Crystal & Space group & Case & Method & Remark & Result \\
\hline
freestanding (111) film of cubic-phase CeO$_2$ (fluorite, space group Fm-3m) with a thickness of 5 cation layers & - & HF uptake: 5 per 51 Å² per face & r2SCAN+rVV10 & not checked against measurements & average bond length of surface F bonded to 1 cation 2.24 Å; average net Bader charge of F with 1 cation neighbor at the surface -0.74 e; avg. bond length of surface F (CN = 3) 2.37 Å; average q$_{Bader}$ of surface F bound to 3 cations -0.75 e; avg. bond length of surface O (CN = 3) 2.24 Å; average q$_{Bader}$ of surface O bound to 3 cations -1.11 e \\
As in place of one Si atom in the top plane of the Co/Si-terminated CoSi2(110) surface & - & - & RPBE on rescaled rev-vdW-DF2 geometries & the same calculation in rev-vdW-DF2 missed its lab check on pure metals & energy change on replacing one silicon atom with arsenic drawn from gaseous AsH$_3$ less 3/2 H$_2$, the removed atom going to solid silicon -0.69 eV; E$_{segr}$ from a like site at 3.8 Å depth to this site (negative if exothermic) -1.16 eV \\
monoclinic hafnium dioxide & - & Mg$_\text{Hf}$–Mg$_\text{Hf}$ center, global-minimum configuration found for each charge state & DD-r2SCAN & not checked against measurements & minimum principal component of the elastic dipole tensor, charge state -2, Fermi level at the valence band maximum (positive for expansion) -8.5 eV; intermediate principal double-force moment of the defect (elastic dipole, positive = expansive), charge -2, Fermi level at the top of the valence band -0.6 eV; most positive principal value of the elastic dipole tensor for charge state -2, Fermi level pinned at the VBM (positive for an expansive defect) 9.3 eV \\
amorphous InZnO_x (In/Zn = 5/1) & - & O atom (neighbours Zn at 2.09 Å (which has 4 O), In at 2.11 Å (5 O), Zn at 2.15 Å (5 O), In at 2.17 Å (6 O)), defect-free, melt-quenched sample 3 & LAK ΔSCF on r2SCAN geometries & not checked against measurements; a learned potential made the glass & O 1s core-level shift (CLS) from the mean O binding energy in the pristine film -0.20 eV \\
Al(C2H5)F2 adsorbed on Al-terminated NiAl(100) & - & - & detailed balance with unit sticking on rev-vdW-DF2 & this method missed its lab check on binding energies & log10(k$_d$/s⁻¹) for desorption at 200 °C -8.8; log10(k$_d$/s⁻¹) for desorption at 300 °C -4.2; log10(k$_d$/s⁻¹) for desorption at 400 °C -1.0 \\
bare a-InGaZnO$_4$ & - & etch step (*Br)(*O)2ZnBr → the surface without it + ZnBr2(g) (ZnBr2 leaving; once the site has reacted with 2 HBr), at the Zn that starts bonded to O at 1.92, O at 2.03, Br at 2.33 and Br at 2.63 Å, whose 1.92 Å bond breaks, whose 2.03 Å bond breaks, 1.16 nm² cell & RPBE//r2SCAN+rVV10 & not checked against measurements; a higher saddle may lie on the way; it's only for a move to another site; one patch of a glass that a learned potential made; other bonds change too; the saddle covers only part of the step; the saddle may be that of another motion & kinetic barrier 0.60 eV; backward activation energy E$_a$,b (adsorbed products as reference) 0.71 eV; ΔE$_{overall}$ (maximum of later-state minus earlier-state energy, incl. desorption) 0.60 eV \\
barium titanium oxide & P4mm & tetragonal perovskite, [111] uniaxial tensile stress, remaining stresses relaxed to zero & DFT-r2SCAN & not checked against measurements; in r2SCAN the structure is unstable, or nearly so, even before it's strained; the structure may change to another form before the highest stress; earlier instabilities weren't tested & engineering strain corresponding to the ideal tensile strength 11.9 % \\
amorphous GaZnO_x (Ga/Zn = 1/1) & - & Ga atom (bonded to 4 O; 2.71 Å from the defect) at interstitial H (charge +1; as a hydroxyl; nearest metals Ga at 2.4 Å, Zn at 2.4 Å, Ga at 2.7 Å, Ga at 2.7 Å and Zn at 2.9 Å) & DFT-r2SCAN & such values missed their lab check; a learned potential made the glass; includes a lasting rearrangement of the glass & nuclear quadrupole coupling constant C_Q of ⁷¹Ga 13.6 MHz; EFG asymmetry parameter η 0.72 \\
amorphous GaZnO_x (Ga/Zn = 5/1) & - & O atom (bonded to 3 Ga; 3.84 Å from the defect) at an O vacancy holding two H (charge +2; as one H on metal and a hydroxyl; the missing O was bonded to 3 Ga; nearest metals Ga at 1.9 Å, Ga at 2.0 Å, Ga at 2.1 Å, Zn at 3.0 Å and Ga at 3.1 Å) & DFT-r2SCAN & such values missed their lab check; a learned potential made the glass & nuclear quadrupole coupling constant C_Q of ¹⁷O 3.43 MHz; EFG asymmetry parameter η 0.70 \\
elementary step (CH₃)₂NNH₂* → CH₃N(CH₂)NH₂* + H* on CH₂CHCHCH₂-covered Ru(0001) with 2.0 preadsorbed CH₂CHCHCH₂ per nm² & - & cell cross-section 1.02 nm^2 & harmonic transition-state theory on RPBE//rev-vdW-DF2 & any barrier to entering the layer is left out; may be too fast, as any rise to the separated fragments isn't counted & log₁₀ of the reaction probability per gas-surface collision at 300 °C, without blocking by the layer -13.3 \\
HfSiO$_4$ glass & - & reaction Si-O + H2S → Si-SH + H-O of one molecule with one Si-O bond, bond with the minimum transition-state energy among those sampled & PBE0-D3(BJ) on r2SCAN+rVV10 geometries & barely checked against measurements; a learned potential made the glass; probably about 0.2 eV too low, to judge by coupled cluster on molecules; the search is unsure in glasses with a metal; the molecule may have easier ways to react; the attacked bond doesn't fully break; a higher saddle may lie on the way; includes the molecule's move from another atom, where it may react more easily & energy barrier relative to the most stable pre-reaction complex at the bond 0.60 eV \\
reaction Ti(N(CH3)2)3Cp(g) + SiH3CH3(g) → TiSi(s) + 3 CH3NCH2(g) + 5/2 C2H4(g) + CH4(g) & - & - & optB88-vdW//rev-vdW-DF2 & this method missed its lab check, putting depositions too far uphill & ΔE$_{elec}$ of reaction 4.06 eV; Gibbs free energy of reaction at 200 °C and 1 bar partial pressure of each gas 0.54 eV; Gibbs free energy of reaction at 300 °C and 1 bar partial pressure of each gas -0.15 eV; Gibbs free energy of reaction at 400 °C and 1 bar partial pressure of each gas -0.84 eV \\
Al$_8$SbAs$_7$ & F$\bar{4}$3m & Te$_\text{As}$ defect, ordered-alloy host, Wyckoff position 24g, coordinated by 4 Al atoms (mean bond length 2.47 Å) & r2SCAN with HSE06 band edges & a further charge may be stable; this method missed its lab check & highest stable charge state 1 e; lowest stable net charge 0.00 e \\
the reaction Mo(CH3NCH2)(N(CH3)2)3* → Mo(N(CH3)2)3* + CH3NCH2* on Si-terminated Mo5Si3(110) & - & - & r2SCAN+rVV10//rev-vdW-DF2 & this method puts whole depositions too far uphill & ΔE of reaction with adsorbates at infinite separation -1.44 eV \\
second transition state in the aqueous cleavage of the Si-O bond of Si(CH3)2(OH)-OSi(OH)3 (a cluster model of a low-k organosilicate) by HF with HCl & - & 3 further explicit waters, etchant at 1 mol/L, its parts already together, associative path; at this point: Si-O breaks and 2 H transfers & B3LYP-D4/C-PCM & - & Si–O distance to the leaving group 1.990 Å; modulus of the imaginary frequency ω$_i$ 640 1/cm \\
amorphous GaZnO_x (Ga/Zn = 2/1) & - & O atom (of those within 4 Å) whose 1s level changes most at an O vacancy (charge 0) & r2SCAN ΔSCF & not checked against measurements; a learned potential made the glass; some sites include a lasting rearrangement of the glass & mean O 1s binding-energy shift of the 3 sites coordinated by 1 Ga and 3 Zn, referenced to the mean for O in the defect-free film 0.08 eV \\